Computed values

compound & space group & system & method & remark & result \\
\hline
pre-reactive complex for the silylation reaction InF3 + Si2H6 → In(SiH3)F2 + SiH3F in the gas phase & - & singlet & ωB97X-D3(BJ) & - & d(In–F) for the bond broken by the reaction 1.96 Å; Mayer bond order of the In–F bond broken in the reaction 0.74; breaking Si–Si bond length 2.34 Å; Si–Si Mayer bond order (breaking bond) 0.92; In–Si distance (bond formed in the reaction) 3.10 Å; MBO(In–Si) for the bond formed during the reaction 0.15 \\
HF/In2O3(111) (bixbyite phase, coverage 10.1 nm⁻², clean starting surface) & - & reaction HF(g) → HF(surface, split or whole), 1.78 nm² cell & HSE06//r2SCAN+rVV10 & not checked against measurements; a rebuilt layer, which a real surface needn't reach & mean energy change of the reaction on going from zero to this coverage -1.11 eV; mean differential reaction energy over the coverage step from 6.8 per nm² to this coverage -0.81 eV \\
dangling bond of O3≡Si• type near the SiO2/Si0.75Ge0.25(110) interface (Si0.75Ge0.25 strained to Si) & - & 4.3 Å into the amorphous SiO2 from interface 2, total charge 0, reaction: Si• + H2 → Si-H + H & HSE06 & one path at one site in one model; the products have a lower arrangement; this method missed its lab check & backward barrier 0.07 eV \\
reaction SrF2(g) + e⁻ → SrF(g) + F⁻(g) & - & - & ωB97M-V//ωB97X-D3(BJ) & not checked against measurements & thermodynamic threshold energy at 0 K 2.60 eV \\
peroxide O-O dimer (self-trapped holes, defect charge +2) in amorphous In-Ga-O (2:1 In:Ga) & - & on atoms within a few Å of an O site at the top of the valence band, originally bonded to In at 2.06 Å, In at 2.10 Å, In at 2.28 Å & HSE06 & a learned potential made the glass; not checked against measurements, and a related check on crystals missed; a single hole may be bound too weakly; one site in one model & effective correlation energy U_eff -0.48 eV \\
tungstic oxide & P21/c & C_O defect, on the 4e site with 2 W neighbours at a mean 1.97 Å, in the growth that favours it most, with chemical potentials relative to the elements of 0 eV for C and -2.3 eV for O & r2SCAN with HSE06 band edges & a lower state may be missing; an unsure finite-size correction; not checked against measurements & ΔE_f(q = +6) with the Fermi energy at the VBM -13.71 eV; defect formation enthalpy with the Fermi energy at midgap -4.39 eV \\
transfer of one N(CH3)2 ligand from adsorbed Al(N(CH3)2)2Cl to the Al/Ni-terminated NiAl(110) surface to leave adsorbed Al(N(CH3)2)Cl & - & - & harmonic transition-state theory on optB88-vdW//rev-vdW-DF2 & the same calculation in rev-vdW-DF2 missed its lab check on barriers; close to its periodic image, so may depend on the cell's size & lg(k_fwd/s⁻¹) at 200 °C 5.5; lg(k_fwd/s⁻¹) at 300 °C 6.9; lg(k_fwd/s⁻¹) at 400 °C 8.0; log10 of the reverse rate coefficient in s⁻¹ per surface site at 300 °C, for unit coverages of the reacting species 11.3; log10 of the reactive sticking coefficient at 300 °C 0.0 \\
alpha-aluminium oxide & - & Rh_Al defect, neutral, 1e20 defects/cm³ & r2SCAN + T-matrix and Boltzmann transport & this method missed its lab check & mean phonon-defect scattering rate at 2 THz (mass perturbation only) 0.72 ns⁻¹; mean phonon-defect scattering rate at 3 THz (mass perturbation only) 5.8 ns⁻¹; mean phonon-defect scattering rate at 4 THz (mass perturbation only) 42 ns⁻¹; mean phonon-defect scattering rate at 6 THz (mass perturbation only) 190 ns⁻¹; mean phonon-defect scattering rate at 8 THz (mass perturbation only) 82 ns⁻¹; mean phonon-defect scattering rate at 12 THz (mass perturbation only) 42 ns⁻¹ \\
isolated system of one neutral nitrogen atom and one neutral argon atom & - & lowest electronic state found, classical scattering by the repulsive part of the potential, by centre-of-mass energy & scalar-relativistic LDA & not checked against measurements & transport cross section at 100 eV 2.03 Å²; transport cross section at 300 eV 1.16 Å²; transport cross section at 1000 eV 0.480 Å²; transport cross section at 3000 eV 0.188 Å² \\
bare Mo(110) versus 4H-SiC(0001), with one OH on each top Si atom & - & initial uptake of Mo(CO)6 with no inhibitor, precursor at 10 Pa & transition-state theory on optB88-vdW//r2SCAN+rVV10 (no better than guessing on published processes) & r2SCAN+rVV10 missed its lab check on sticking probabilities; first steps on ideal surfaces, not a film's selectivity; this approach missed its lab check on selectivity; uptake on Mo(110) may be too high & log10(rate on Mo(110) / rate on hydroxylated SiC) at 150 °C 15.6; log10(rate on Mo(110) / rate on hydroxylated SiC) at 250 °C 13.3; log10(rate on Mo(110) / rate on hydroxylated SiC) at 350 °C 11.7 \\
non-crystalline SiO2 & - & reaction Si-O + H2S → Si-SH + H-O of one molecule with one Si-O bond, at one 1.63 Å bond picked for a low transition state, with the attacked Si bonded to 4 O, and the leaving O to 2 Si at an angle of 117° to the bond & r2SCAN+rVV10 & this method missed its lab check on reaction energies; a learned potential made the glass & ΔG_rxn (25 °C, each gas at 1 bar) 1.20 eV; ΔG_rxn (400 °C, each gas at 1 bar) 1.81 eV; ΔG_rxn (900 °C, each gas at 1 bar) 2.58 eV \\
thermal ALD of Ni2Si on Ni-terminated δ-Ni2Si(100) (axes b < a < c) from NiCp(NO), then SiHCl3, then H2 & - & doses: 10 Pa for 2 s then 100 Pa for 10 s then 100 Pa for 10 s, with 5 s purges & a mean-field microkinetic model on RPBE//rev-vdW-DF2 (worse than guessing on published processes) & this model missed its lab check; the precursor already loosens a ligand as it lands; the model has no sink for the precursor's carbon, so any that stays limits growth; some by-products' volatility is assumed; no growth of Ni2Si, with solid Si3N4 favoured; that may be false, as this functional puts deposition too far uphill & net Ni loading per cycle at T = 100 °C 0.084 atoms/nm²; net Si loading per cycle at T = 100 °C 0.042 atoms/nm² \\
MoHF4/Mo(110) & - & - & r2SCAN+rVV10//rev-vdW-DF2 & the same calculation in rev-vdW-DF2 missed its lab check; some starts fell apart, so it may be short-lived & formation energy w.r.t. Mo(s) + HF(g) + H2(g) -4.67 eV \\
formation of cyclo[C(CHCH3)CHCHCHCH]* and H* from adsorbed C5H4Et on Rh(211) & - & - & r2SCAN+rVV10//rev-vdW-DF2 & not checked against measurements; the slab's lower magnetic state isn't used & ΔE_r (each adsorbed species calculated separately) -0.47 eV \\
rhombohedral germanium monotelluride & - & Cl_Te defect, in the growth that favours it most, with chemical potentials relative to the elements of -1.44 eV for Cl and -0.08 eV for Te & r2SCAN+rVV10 with HSE06 band edges & not checked against measurements & ΔE_f(q = +1) with the Fermi energy at the VBM 0.76 eV; ΔE_f(q = -1) with the Fermi energy at the VBM 2.38 eV; defect formation enthalpy with the Fermi energy at midgap 1.12 eV \\
diamond cubic silicon & Fd-3m & Sn_Si-H_i, net spin 0 μB at charge +1 and 1 μB at charge 0, in a metastable form at charge 0 & DD-r2SCAN & one charge is never the lowest (negative U); such values missed their lab check & emission linewidth at 0 K for electron capture by the +1 charge state 0.04 eV; luminescence band width at 0 K for capture of a hole by the defect with charge 0 0.06 eV \\
O vacancy decorated with 2 H atoms near the amorphous Al2O3/amorphous In3GaZn2O8 interface & - & 0.4 Å into the amorphous Al2O3 from interface 2 & r2SCAN & one site in one model; the passivant doesn't stay bonded at the defect; the defect moves or rebonds away from this site; its depth differs with its charge; this method missed its lab check & bond length O-H (q = +4) 0.979 Å; ν̃_harm(O-H), charge state +4 3520 cm^-1; O-H stretching-mode wavenumber including anharmonicity, charge state +4 3311 cm^-1; harmonic O-D bond-stretching wavenumber, charge state q = +4 2563 cm^-1; anharmonic stretch wavenumber of the O-D bond, charge +4 2451 cm^-1 \\
F⁻-induced scission of the Si-Cl bond of the halogen-etched Si model cluster Si(SiH3)3-Cl in water & - & no further explicit waters, etchant at 1 mol/L, direct path with no adduct & PBE0-D3(BJ)/SMD//B3LYP-D4 & this method missed its lab check; no saddle was found, so a constrained structure stands in for it; with so few waters the separated reactants lie too high, so the etchant seems too reactive & activation free energy with respect to the isolated reactants at 25 °C (Si–F formation with Si–Cl scission) 24.0 kJ mol⁻¹ \\
wurtzite AlN with 8.33% Zn and 8.33% Si on the cation sublattice & - & (0001) film at -2% biaxial strain, one quasi-random Al40Zn4Si4N48 cell & HSE06 on r2SCAN+rVV10 geometries & this method missed its lab check & computed band gap (counting any defect levels) 4.85 eV \\
H-covered GaN(0001), with one Si atom in the nearest like top site that isn't bonded to the site & - & reaction H* + H* → H2(g) (recombinative desorption) at two neighbouring top atoms (Ga-H and Ga-H), H on three top atoms in four, 1.05 nm² cell & r2SCAN+rVV10 & its electronic state is in doubt & ZPE(separated products) − ZPE(initial state) -0.13 eV \\
TiO2(101) (anatase, clean surface) & - & ordered monolayer of the thiol C8H18S (R-SH → RS* + H*, R = octyl, H* on a surface anion), 2.58 molecules per nm², 1 per cell & r2SCAN+rVV10 on rev-vdW-DF2 geometries & not checked against measurements; protons moved, so the layer isn't quite the equation's product & energy change per molecule on reaction of the gas with the uncoated surface (negative if energy is released) -1.46 eV \\
isolated system of one neutral nitrogen atom and one neutral mercury atom & - & lowest electronic state found, relative to the separate atoms & scalar-relativistic Hartree-Fock & not checked against measurements & pair potential V(r) at r = 0.5 Å 885.2 eV; pair potential V(r) at r = 0.6 Å 491.4 eV; pair potential V(r) at r = 0.7 Å 281.1 eV; pair potential V(r) at r = 0.8 Å 167.1 eV; pair potential V(r) at r = 0.9 Å 103.0 eV; pair potential V(r) at r = 1 Å 65.19 eV \\
cubic BaNbO3 & - & r2SCAN structure & HSE06 & - & Sharvin conductance per unit area through the (001) plane 0.437 ×10¹⁵ S/m²; Sharvin conductance per unit area through the (110) plane 0.500 ×10¹⁵ S/m²; Sharvin conductance per unit area through the (111) plane 0.513 ×10¹⁵ S/m² \\
FeSi-type cobalt monosilicide & - & Mo_Co defect & PBEsol & not checked against measurements & lowest eigenvalue of the elastic dipole tensor (positive for lattice expansion) 14.6 eV; intermediate eigenvalue of the elastic dipole tensor (positive for lattice expansion) 14.6 eV; largest eigenvalue of the defect force-dipole tensor (positive when the defect expands the lattice) 15.2 eV \\